* LiLa2Rh4As3 in #115: r²SCAN density of electronic states at εF 0.35 per eV per atom
* YPdSn3 in #107: r²SCAN density of electronic states at εF 0.27 per eV per atom